Calculated properties

compound & symmetry & theory & Re(ε) at 633 nm & ε″(633 nm) \\
\hline
B1 La1 Pt3 & No. 74 & DFT (r2SCAN) & 1.1 & 19 \\
BaIr2Ge2 & I4/mmm & DFT (r2SCAN) & 1.5 & 15 \\
Pd2Cu5Au2 & C2/m & DFT (r2SCAN) & -10 & 15 \\
Rb2Cu2AuBr6 & C2/m & r2SCAN+rVV10 & 3.5 & 1.3 \\
Hf1 Ni1 Pd1 & No. 38 & DFT (r2SCAN) & 5.7 & 19 \\
Ir1 Ni1 & No. 187 & DFT (r2SCAN) & -8.8 & 35 \\
Lu5 Tl3 & No. 193 & DFT (r2SCAN) & 0.16 & 19 \\
Sr2GaAl3 & Pmm2 & DFT (r2SCAN) & -2.9 & 9.9 \\
Ag1 Ba1 Se2 & No. 123 & r2SCAN+rVV10 & -1.6 & 2.5 \\
Hf1 P2 Yb1 & No. 166 & DFT (r2SCAN) & 6.0 & 11 \\
Mg1 Ni1 Pt1 Ti1 & No. 216 & DFT (r2SCAN) & -1.1 & 20 \\
Mg5 Pd2 Sc4 & No. 10 & DFT (r2SCAN) & -6.9 & 12 \\